Calculated properties

DFT-r2SCAN gives Ac3 B1 O9 Ru1 [P6_3] a per-atom electron population of the occupied Ac(6d) states of 1.0, an actinium 6d band centre (filled states only, valence band top at zero) of -3.17 eV, a per-atom electron population of the occupied Ac(5f) states of 0.4, an actinium 5f band centre (filled states only, valence band top at zero) of -2.65 eV, a per-atom electron population of the occupied Ru(4d) states of 5.4 and a ruthenium 4d band centre (filled states only, valence band top at zero) of -4.78 eV.
DFT-r2SCAN predicts that Al3 Ca2 Ni1 [P6_3/mmc] has a per-atom electron population of the occupied Ni(3d) states of 8.9, an occupied Ni 3d band centre relative to EF of -1.79 eV, a per-atom electron population of the occupied Al(3p) states of 2.7 and an occupied Al 3p band centre relative to EF of -2.58 eV.
DFT-r2SCAN predicts that S7 Sn2 Sr3 [Pbam] has a per-atom electron population of the occupied Sn(5s) states of 1.2, a tin 5s band centre (filled states only, valence band top at zero) of -7.93 eV, a per-atom electron population of the occupied Sn(5p) states of 2.0, a per-atom electron population of the occupied S(3p) states of 5.0 and a sulfur 3p band centre (filled states only, valence band top at zero) of -1.69 eV.
DFT-r2SCAN gives Ca2Pd15Ag2 [R-3m] a per-atom electron population of the occupied Pd(4d) states of 9.4, an occupied Pd 4d band centre relative to EF of -2.49 eV, a per-atom electron population of the occupied Ag(4d) states of 9.9 and an occupied Ag 4d band centre relative to EF of -4.24 eV.